DFT results

Q: What does LAK on r2SCAN geometries give for Sb-doped CdTe (F-43m, 4.5×10²⁰ cm⁻³, 3.12% of Te sites substituted) (periodic array of neutral dopants, at the undoped r2SCAN+rVV10 lattice, no spin-orbit coupling) (remark: not checked against measurements)?
A: The VBM shift upon doping, with host-core alignment is 0.155 eV, the Bloch spectral weight of the VB edge is 81 %, the Sb contribution to the valence band maximum is 15 %, the EC(doped) − EC(undoped) with the host cores aligned is 0.056 eV, the fraction of spectral weight preserved at the conduction band edge is 99 % and the Sb contribution to the conduction band minimum is 1.5 %.

Task: estimate the TASK on r2SCAN geometries result for rhombohedral InGaZnO₄ (R3m) with La substituting for 11.1% of the Zn (1.4×10²¹ dopants per cm³) (crystal with Ga and Zn in separate layers, periodic array of neutral dopants, at the undoped r2SCAN lattice, no spin-orbit coupling) (remark: not checked against measurements).
Answer: VBM shift upon doping, with host-core alignment -0.194 eV, Bloch spectral weight of the VB edge 79 %, La contribution to the valence band maximum 0.4 %, EC(doped) − EC(undoped) with the host cores aligned -0.009 eV, fraction of spectral weight preserved at the conduction band edge 94 % and La contribution to the conduction band minimum 0.9 %

Q: What does DFT-r2SCAN give for InAlP₂ (P-4m2) with 3.12% of the P sites occupied by C (6.8×10²⁰ cm⁻³) (ordered alloy, periodic array of neutral dopants, at the undoped r2SCAN lattice, no spin-orbit coupling) (remark: not checked against measurements)?
A: The VBM shift upon doping, with host-core alignment is 0.056 eV, the Bloch spectral weight of the VB edge is 99 %, the C contribution to the valence band maximum is 2.7 %, the EC(doped) − EC(undoped) with the host cores aligned is 0.051 eV, the fraction of spectral weight preserved at the conduction band edge is 99 % and the C contribution to the conduction band minimum is 1.2 %.

Task: estimate the LAK on r2SCAN geometries result for GaN (P63mc) at a doping level of 1.2×10²¹ cm⁻³ (2.78% substitution of Ga by Sc) (periodic array of neutral dopants, at the undoped r2SCAN lattice, no spin-orbit coupling) (remark: not checked against measurements).
Answer: VBM shift upon doping, with host-core alignment -0.050 eV, Bloch spectral weight of the VB edge 97 %, Sc contribution to the valence band maximum 0.8 %, EC(doped) − EC(undoped) with the host cores aligned 0.057 eV, fraction of spectral weight preserved at the conduction band edge 98 % and Sc contribution to the conduction band minimum 0.4 %

Task: estimate the TASK on r2SCAN geometries result for Sn-substituted cubic SrTiO₃ (Pm-3m) ([Sn] = 2.1×10²¹ cm⁻³, 12.5% of Ti sites) (periodic array of neutral dopants, at the undoped r2SCAN lattice, no spin-orbit coupling) (remark: not checked against measurements; forms that distort the whole host were lower).
Answer: VBM shift upon doping, with host-core alignment -0.049 eV, Bloch spectral weight of the VB edge 100 %, Sn contribution to the valence band maximum 0.0 %, EC(doped) − EC(undoped) with the host cores aligned 0.063 eV, fraction of spectral weight preserved at the conduction band edge 59 % and Sn contribution to the conduction band minimum 0.0 %

Q: What does LAK on r2SCAN geometries give for α-Ga₂O₃ (R-3c) doped with Mo on 6.25% of the Ga sites (2.6×10²¹ cm⁻³) (periodic array of neutral dopants, at the undoped r2SCAN lattice, no spin-orbit coupling) (remark: not checked against measurements)?
A: The VBM shift upon doping, with host-core alignment is -0.078 eV, the Bloch spectral weight of the VB edge is 94 %, the Mo contribution to the valence band maximum is 0.3 %, the VBM spin splitting (minority − majority) is 0.026 eV, the EC(doped) − EC(undoped) with the host cores aligned is 0.213 eV and the fraction of spectral weight preserved at the conduction band edge is 94 %.

Task: estimate the LAK on r2SCAN geometries result for Hg-doped GaAs (F-43m, 3.4×10²⁰ cm⁻³, 1.56% of Ga sites substituted) (periodic array of neutral dopants, at the undoped r2SCAN lattice, no spin-orbit coupling) (remark: not checked against measurements).
Answer: VBM shift upon doping, with host-core alignment 0.123 eV, Bloch spectral weight of the VB edge 81 %, Hg contribution to the valence band maximum 5.1 %, EC(doped) − EC(undoped) with the host cores aligned 0.019 eV, fraction of spectral weight preserved at the conduction band edge 98 % and Hg contribution to the conduction band minimum 0.2 %

Task: estimate the HSE06 on r2SCAN geometries result for S-doped 3C-SiC (F-43m) with 6.25% of the Si sites substituted (3.0×10²¹ cm⁻³) (periodic array of neutral dopants, at the undoped r2SCAN lattice, site symmetry 3m, no spin-orbit coupling) (remark: not checked against measurements; another form is close in energy, and other methods may prefer it).
Answer: VBM shift upon doping, with host-core alignment -0.094 eV, Bloch spectral weight of the VB edge 83 % and S contribution to the valence band maximum 3.6 %

Task: estimate the DFT-r2SCAN result for Ti-doped 3C-SiC (F-43m) with 3.12% of the C sites substituted (1.5×10²¹ cm⁻³) (periodic array of neutral dopants, at the undoped r2SCAN lattice, site symmetry 3m, no spin-orbit coupling) (remark: not checked against measurements).
Answer: VBM shift upon doping, with host-core alignment -0.242 eV, Bloch spectral weight of the VB edge 75 % and Ti contribution to the valence band maximum 4.4 %

Task: estimate the TASK on r2SCAN geometries result for Si-doped InN (P63mc, 1.39% of In sites substituted, 4.5×10²⁰ cm⁻³) (periodic array of neutral dopants, at the undoped r2SCAN lattice, no spin-orbit coupling) (remark: not checked against measurements).
Answer: VBM shift upon doping, with host-core alignment -0.026 eV, Bloch spectral weight of the VB edge 96 %, Si contribution to the valence band maximum 0.1 %, EC(doped) − EC(undoped) with the host cores aligned -0.036 eV, fraction of spectral weight preserved at the conduction band edge 99 % and Si contribution to the conduction band minimum 0.4 %

Q: What does DFT-r2SCAN give for Zn-doped GaSb (F-43m, 2.7×10²⁰ cm⁻³, 1.56% of Ga sites substituted) (periodic array of neutral dopants, at the undoped r2SCAN+rVV10 lattice, no spin-orbit coupling) (remark: not checked against measurements)?
A: The VBM shift upon doping, with host-core alignment is 0.037 eV, the Bloch spectral weight of the VB edge is 99 %, the Zn contribution to the valence band maximum is 0.7 %, the EC(doped) − EC(undoped) with the host cores aligned is 0.031 eV, the fraction of spectral weight preserved at the conduction band edge is 98 % and the Zn contribution to the conduction band minimum is 0.2 %.

Task: estimate the DFT-r2SCAN result for Sn-doped InAs (F-43m, 6.25% of As sites substituted, 1.1×10²¹ cm⁻³) (periodic array of neutral dopants, at the undoped r2SCAN+rVV10 lattice, no spin-orbit coupling) (remark: not checked against measurements).
Answer: VBM shift upon doping, with host-core alignment 0.298 eV, Bloch spectral weight of the VB edge 80 %, Sn contribution to the valence band maximum 15 %, EC(doped) − EC(undoped) with the host cores aligned 0.201 eV, fraction of spectral weight preserved at the conduction band edge 95 % and Sn contribution to the conduction band minimum 2.4 %

Q: What does HSE06 on r2SCAN geometries give for Sn-doped InAs (F-43m, 5.6×10²⁰ cm⁻³, 3.12% of As sites substituted) (periodic array of neutral dopants, at the undoped r2SCAN+rVV10 lattice, no spin-orbit coupling) (remark: not checked against measurements)?
A: The VBM shift upon doping, with host-core alignment is 0.217 eV, the Bloch spectral weight of the VB edge is 80 %, the Sn contribution to the valence band maximum is 12 %, the EC(doped) − EC(undoped) with the host cores aligned is 0.097 eV, the fraction of spectral weight preserved at the conduction band edge is 97 % and the Sn contribution to the conduction band minimum is 1.2 %.

Task: estimate the DFT-r2SCAN result for GaN (P63mc) at a doping level of 1.2×10²¹ cm⁻³ (2.78% substitution of Ga by B) (periodic array of neutral dopants, at the undoped r2SCAN lattice, no spin-orbit coupling) (remark: not checked against measurements).
Answer: VBM shift upon doping, with host-core alignment 0.018 eV, Bloch spectral weight of the VB edge 96 %, B contribution to the valence band maximum 0.1 %, EC(doped) − EC(undoped) with the host cores aligned -0.035 eV, fraction of spectral weight preserved at the conduction band edge 99 % and B contribution to the conduction band minimum 0.9 %

Q: What does HSE06 on r2SCAN geometries give for rutile GeO2 (P42/mnm) with Ce on 6.25% of the Ge sites (2.2×10²¹ cm⁻³) (periodic array of neutral dopants, at the undoped r2SCAN lattice, site symmetry mmm, no spin-orbit coupling) (remark: not checked against measurements; another form is close in energy, and other methods may prefer it)?
A: The VBM shift upon doping, with host-core alignment is 0.024 eV, the Bloch spectral weight of the VB edge is 95 %, the Ce contribution to the valence band maximum is 0.1 %, the EC(doped) − EC(undoped) with the host cores aligned is 0.376 eV, the fraction of spectral weight preserved at the conduction band edge is 84 % and the Ce contribution to the conduction band minimum is 0.3 %.

Q: What does DFT-r2SCAN give for SiC (polytype 4H, P63mc) with 7.6×10²⁰ cm⁻³ of Mn impurities at 1.56% occupancy of the Si sublattice (periodic array of neutral dopants, site beside 4 C (quasi-cubic), at the undoped r2SCAN lattice, site symmetry 3m, no spin-orbit coupling) (remark: not checked against measurements; another form is close in energy, and other methods may prefer it)?
A: The VBM shift upon doping, with host-core alignment is -0.065 eV, the Bloch spectral weight of the VB edge is 88 %, the Mn contribution to the valence band maximum is 1.3 %, the VBM spin splitting (minority − majority) is 0.027 eV, the EC(doped) − EC(undoped) with the host cores aligned is -0.042 eV and the fraction of spectral weight preserved at the conduction band edge is 51 %.

Q: What does HSE06 on r2SCAN+rVV10 geometries give for I-doped 2H-MoSe₂ (P63/mmc) with 2.08% of Se sites substituted (6.7×10²⁰ cm⁻³) (bulk layered crystal, periodic array of neutral dopants, at the undoped r2SCAN+rVV10 lattice, no spin-orbit coupling) (remark: not checked against measurements; its carriers are neither clearly free nor bound)?
A: The VBM shift upon doping, with host-core alignment is -0.021 eV, the Bloch spectral weight of the VB edge is 99 % and the I contribution to the valence band maximum is 0.2 %.

Q: What does LAK on r2SCAN geometries give for silicon-doped TiO₂ in the anatase (I41/amd) structure (Si on 6.25% of Ti sites, 1.8×10²¹ Si atoms per cm³) (periodic array of neutral dopants, at the undoped r2SCAN lattice, no spin-orbit coupling) (remark: not checked against measurements)?
A: The VBM shift upon doping, with host-core alignment is 0.067 eV, the Bloch spectral weight of the VB edge is 96 %, the Si contribution to the valence band maximum is 0.0 %, the EC(doped) − EC(undoped) with the host cores aligned is 0.070 eV, the fraction of spectral weight preserved at the conduction band edge is 93 % and the Si contribution to the conduction band minimum is 0.1 %.

Q: What does TASK on r2SCAN geometries give for Hf-doped GaAs (F-43m, 6.25% of Ga sites substituted, 1.4×10²¹ cm⁻³) (periodic array of neutral dopants, at the undoped r2SCAN lattice, no spin-orbit coupling) (remark: not checked against measurements)?
A: The VBM shift upon doping, with host-core alignment is -0.202 eV, the Bloch spectral weight of the VB edge is 91 %, the Hf contribution to the valence band maximum is 5.0 %, the VBM spin splitting (minority − majority) is 0.032 eV, the EC(doped) − EC(undoped) with the host cores aligned is 0.136 eV and the fraction of spectral weight preserved at the conduction band edge is 88 %.

Task: estimate the HSE06 on r2SCAN geometries result for GaN (P63mc) at a doping level of 2.7×10²¹ cm⁻³ (6.25% substitution of Ga by Hf) (periodic array of neutral dopants, at the undoped r2SCAN lattice, no spin-orbit coupling) (remark: not checked against measurements).
Answer: VBM shift upon doping, with host-core alignment -0.133 eV, Bloch spectral weight of the VB edge 83 %, Hf contribution to the valence band maximum 0.5 %, EC(doped) − EC(undoped) with the host cores aligned -0.287 eV, fraction of spectral weight preserved at the conduction band edge 97 % and Hf contribution to the conduction band minimum 1.3 %

Task: estimate the DFT-r2SCAN result for monoclinic β-Ga₂O₃ (C2/m) with 4.17% of the Ga atoms replaced by P (1.6×10²¹ cm⁻³) (periodic array of neutral dopants, site beside 4 O, at the undoped r2SCAN lattice, site symmetry m, no spin-orbit coupling) (remark: not checked against measurements; another form is close in energy, and other methods may prefer it).
Answer: VBM shift upon doping, with host-core alignment 0.001 eV, Bloch spectral weight of the VB edge 81 % and P contribution to the valence band maximum 0.1 %

Q: What does LAK on r2SCAN geometries give for Si-doped AlSb (F-43m, 6.25% of Al sites substituted, 1.1×10²¹ cm⁻³) (periodic array of neutral dopants, at the undoped r2SCAN+rVV10 lattice, no spin-orbit coupling) (remark: not checked against measurements; its carriers are neither clearly free nor bound)?
A: The VBM shift upon doping, with host-core alignment is -0.050 eV, the Bloch spectral weight of the VB edge is 99 %, the Si contribution to the valence band maximum is 0.8 % and the VBM spin splitting (minority − majority) is 0.013 eV.

Task: estimate the TASK on r2SCAN geometries result for Zn₂SnO₄ (P₄₁₂₂) with 12.5% of the Sn sites occupied by Hf (1.5×10²¹ cm⁻³) (periodic array of neutral dopants, at the undoped r2SCAN lattice, no spin-orbit coupling) (remark: not checked against measurements).
Answer: VBM shift upon doping, with host-core alignment -0.013 eV, Bloch spectral weight of the VB edge 99 %, Hf contribution to the valence band maximum 0.1 %, EC(doped) − EC(undoped) with the host cores aligned 0.158 eV, fraction of spectral weight preserved at the conduction band edge 96 % and Hf contribution to the conduction band minimum 0.9 %

Task: estimate the DFT-r2SCAN result for rhombohedral InGaZnO₄ (R3m) with B substituting for 11.1% of the In (1.4×10²¹ dopants per cm³) (crystal with Ga and Zn in separate layers, periodic array of neutral dopants, at the undoped r2SCAN lattice, site symmetry m, no spin-orbit coupling) (remark: not checked against measurements; another form is close in energy, and other methods may prefer it).
Answer: VBM shift upon doping, with host-core alignment 0.033 eV, Bloch spectral weight of the VB edge 96 %, B contribution to the valence band maximum 0.0 %, EC(doped) − EC(undoped) with the host cores aligned -0.016 eV, fraction of spectral weight preserved at the conduction band edge 94 % and B contribution to the conduction band minimum 0.7 %

Q: What does LAK on r2SCAN+rVV10 geometries give for 2H-MoTe2 (P63/mmc) with Re on 12.5% of the Mo sites (1.6×10²¹ cm⁻³) (bulk layered crystal, periodic array of neutral dopants, at the undoped r2SCAN+rVV10 lattice, site symmetry mm2, no spin-orbit coupling) (remark: not checked against measurements; another form is close in energy, and other methods may prefer it)?
A: The VBM shift upon doping, with host-core alignment is -0.075 eV, the Bloch spectral weight of the VB edge is 95 %, the Re contribution to the valence band maximum is 6.7 %, the VBM spin splitting (minority − majority) is 0.102 eV, the EC(doped) − EC(undoped) with the host cores aligned is -0.095 eV and the fraction of spectral weight preserved at the conduction band edge is 53 %.

Task: estimate the HSE06 on r2SCAN geometries result for GaN (P63mc) at a doping level of 2.7×10²¹ cm⁻³ (6.25% substitution of Ga by Sc) (periodic array of neutral dopants, at the undoped r2SCAN lattice, no spin-orbit coupling) (remark: not checked against measurements).
Answer: VBM shift upon doping, with host-core alignment -0.099 eV, Bloch spectral weight of the VB edge 91 %, Sc contribution to the valence band maximum 1.0 %, EC(doped) − EC(undoped) with the host cores aligned 0.099 eV, fraction of spectral weight preserved at the conduction band edge 96 % and Sc contribution to the conduction band minimum 0.7 %

Task: estimate the LAK on r2SCAN geometries result for GaP (F-43m) with S on 1.56% of the P sites (3.9×10²⁰ cm⁻³) (periodic array of neutral dopants, at the undoped r2SCAN lattice, no spin-orbit coupling) (remark: not checked against measurements).
Answer: VBM shift upon doping, with host-core alignment -0.031 eV, Bloch spectral weight of the VB edge 98 %, S contribution to the valence band maximum 0.5 %, EC(doped) − EC(undoped) with the host cores aligned -0.038 eV, fraction of spectral weight preserved at the conduction band edge 91 % and S contribution to the conduction band minimum 2.8 %

Q: What does LAK on r2SCAN geometries give for Ge (Fd-3m) doped with 0.781 at.% substitutional S (3.4×10²⁰ cm⁻³) (periodic array of neutral dopants, at the undoped r2SCAN lattice, no spin-orbit coupling, conduction band edge taken at L) (remark: not checked against measurements; its carriers are neither clearly free nor bound)?
A: The VBM shift upon doping, with host-core alignment is -0.052 eV, the Bloch spectral weight of the VB edge is 97 %, the S contribution to the valence band maximum is 0.7 %, the EC(doped) − EC(undoped) with the host cores aligned is 0.000 eV, the fraction of spectral weight preserved at the conduction band edge is 89 % and the S contribution to the conduction band minimum is 0.8 %.